At the r²SCAN level, an additional N atom in a-W2C (in one cell, at the highest saddle of the easiest endless path, with nearby atoms C 1.84, W 2.05, W 2.07, W 2.11, W 2.13, W 2.59 Å away) (remark: a learned potential made the glass) shows a N Bader charge of -1.28 e, an estimated partial volume per N atom of 5.3 Å^3 and a largest single-atom displacement in the host matrix (species: C) of 1.04 Å.